First-principles data

tetragonal UAuSb2 in P4/nmm, neutral point defect V_U, 32 atoms/cell by rVV10 -> density of states within about 0.4 eV of the Fermi level 1.288 states/eV per atom, spin polarisation near the Fermi level 9.73 %, net spin moment of the cell 3.206 μB, largest spin moment on one atom 2.153 μB
monoclinic Y4CTe2(001) slab in C2/m, 21.8 Å thick film by r2SCAN+SOC -> density of states within about 0.2 eV of the Fermi level 0.550 states/eV per atom
ZrTa2Nb3 in P4/mmm by PET-OMAD-S (machine-learned potential) -> elastic constant C44 14.31 GPa, Poisson's ratio (Hill average) 0.438, longitudinal speed of sound in a polycrystal 3.769 km/s, transverse speed of sound in a polycrystal 1.255 km/s, elastic Debye temperature 161.5 K
rhombohedral SnGe11 in R3, point defect Si_Sn, sublattice concentration 1/4 by BEEF-vdW -> density of states within about 0.4 eV of the Fermi level 0.056 states/eV per atom
cubic ZnInSn in F-43m by HISS (remark: doubtful) -> density of states within about 0.2 eV of the Fermi level 0.405 states/eV per atom, mean Fermi velocity 12.78 10⁵ m/s
orthorhombic MgNi5P2(010) slab in Immm, 15.9 Å thick film by BEEF-vdW -> work function 4.33 eV
kesterite-type Cu2ZnSnS4, point defect C_S, sublattice concentration 1/16 by DFT-r2SCAN (remark: doubtful) -> net spin moment of the cell 0.148 μB, largest spin moment on one atom 0.062 μB
cubic Mg6Si2N(111) slab in Fm-3m, 9.8 Å thick film by DFT-r2SCAN -> mean distance to the nearest neighbour 2.278 Å, distance between the film's outermost nuclei 7.468 Å, shortest distance between two atoms 2.070 Å
Zr3Ti3GeSi2 in P-62m by DFT-r2SCAN -> volume 17.8 Å³ per atom
ScTaO4 in Pmn21, (100) surface, 3.9 Å film by HISS+SOC -> ionization potential 9.39 eV
GeBi4Te7 in P-3m1, Ca substituting for Bi (site 2 of 2), 1 in 12 by DFT-HSE06 -> calculated widest gap near the Fermi level 0.912 eV, calculated gap between filled and empty levels 0.000 eV [expt.: undoped GeBi4Te7 (P-3m1): band gap 0.21 eV (electrical resistivity)]
L12 Fe3Ga, point defect Bi_Ga, sublattice concentration 1/8 by vdW-DF2 -> density of states within about 0.4 eV of the Fermi level 0.724 states/eV per atom, spin polarisation near the Fermi level -29.57 %, net spin moment of the cell 53.95 μB, largest spin moment on one atom 2.303 μB
ZnTa2O6 in P42/mnm, (001) surface, 13.7 Å film by OFR2 -> ionization potential 7.15 eV
TaVMoRu in P4mm, W substituting for Mo, 1 in 8 by DFT-HSE06 -> density of states within about 0.4 eV of the Fermi level 0.299 states/eV per atom
cubic Fe2AlGe in Pm-3m by AM05 -> density of states within about 0.4 eV of the Fermi level 0.927 states/eV per atom
Mn5Si3-type Y5Si3, point defect Gd_Y (15-fold site), sublattice concentration 1/20 by SevenNet-l3i5 (machine-learned potential) -> substitution energy 0.07 eV
orthorhombic Ba3Pd2Ga2 in Immm by DFT-PBEsol -> lowest optical phonon at the zone centre (negative if imaginary) 45.70 cm⁻¹
orthorhombic HfZr11Al12 in Imm2 by DFT-HSE06 -> density of states within about 0.4 eV of the Fermi level 0.525 states/eV per atom
trigonal YIrBi in P31m, neutral point defect Y_i, 27 atoms/cell by DFT-PBEsol -> density of states within about 0.4 eV of the Fermi level 0.449 states/eV per atom
orthorhombic Cd3ZnSe2Te2 in Amm2, point defect Sb_Te, sublattice concentration 1/8 by DFT-r2SCAN -> lattice constant a 4.372 Å, lattice constant b 8.764 Å, lattice constant c 12.62 Å, mean distance from the doped site to its 4 nearest neighbours 2.730 Å, change in volume per atom -0.163 %
Ba2SrIn2As4 in C2/m by DFT-PBEsol (remark: doubtful: the gap is so narrow that the bands may be crossed or inverted) -> calculated smallest direct gap 0.112 eV
Ti5TaAl6 in Cmmm, neutral Al-on-Ti antisite (next to 8 Al, 1 Ta and 3 Ti), 36-atom cell, from the pure elements by optB88-vdW (remark: doubtful: it includes the strain energy of another functional's geometry) -> defect formation energy 0.28 eV
Mg5Au6Ga in Immm, (001) surface, 6.9 Å film by MVS -> density of states within about 0.2 eV of the Fermi level 0.310 states/eV per atom
monoclinic HfTa2Te6 in C2/m, two-dimensional (2D) nanosheet, 2 monolayers by rVV10 -> work function 4.81 eV
tetragonal CoPtNi2Al4 in P4mm, point defect Ir_Co, sublattice concentration 1/4 by DFT (LDA) (remark: doubtful: it includes the strain energy of another functional's geometry) -> substitution energy -0.64 eV
orthorhombic HgSe in Pnma by rev-vdW-DF2 -> mean electron mass 0.25 electron masses [expt.: HgSe (F-43m): electron mass 0.03 m_e (density-of-states)]
4H-ZnS in P63mc, Pt substituting for Zn (site 1 of 2), 1 in 16 by DFT-HSE06 (remark: doubtful) -> net spin moment of the cell 2 μB
tetragonal IrPtSn4(101) slab in P4/mmm, 11.1 Å thick film by PET-MAD-S 1.6 (machine-learned potential) -> surface energy 0.79 J/m²
orthorhombic La2Ni2GeAs in Amm2 by SevenNet-0 (machine-learned potential) -> volume 21.1 Å³ per atom
tetragonal BaLa4(101) slab in I4/mmm, 11.0 Å thick film by r2SCAN+SOC -> density of states within about 0.2 eV of the Fermi level 1.650 states/eV per atom
cubic WRuGe2(110) slab in Fm-3m, 6.5 Å thick film by DFT-PBEsol -> surface energy 1.35 J/m²
tetragonal Mg2Sc2Co(110) slab in I4/mmm, 8.8 Å thick film by DFT-r2SCAN -> spin polarisation near the Fermi level 20.25 %, largest spin moment on one atom 1.379 μB